With r2SCAN+SOC, we obtain for cubic Pd₂AgSb in Fm3̄m, #225 a mean density of states in a window of roughly ±0.2 eV centred on EF of 0.461 states/eV per atom and an average band velocity magnitude at EF of 6.856 10⁵ m/s.

With HSE06, we obtain for ScAuSnS2Se in Cmcm a mean atomic volume of 24 Å^3/atom.

With SOGGA, we obtain for the neutral F vacancy (site 5 of 6) in a sheet of CaSb₂F₁₂ (supercell of 30 atoms) (remark: doubtful) an ionisation energy of 7.6 eV.

With HSE06, we obtain for the (101) surface of Sr2PdIn2Sn4 in I4/mmm (5.7 Å film) (remark: doubtful: it includes the strain energy of another functional's geometry) a surface energy γ of 0.5 J m-2.

With HISS, we obtain for the (010) surface of Sr2ScZrO6 in P21/c (8.7 Å film) a calculated energy gap of 0.0 eV.

With r2SCAN, we obtain for monoclinic Hf₂₃WO₆ in C2, #5 a mean density of states in a window of roughly ±0.4 eV centred on EF of 0.545 states/eV per atom.

With r2SCAN, we obtain for tetragonal Cs₂K₂Mg₄Sb₃As in I4mm, #107 a calculated energy gap of 1.5 eV.

Calculations on a neutral O interstitial in monoclinic Ti₈PdSi₂Sb₄ in C2, #5 (supercell of 30 atoms) with MS-B86bl yield a mean density of states in a window of roughly ±0.4 eV centred on EF of 0.727 states/eV per atom.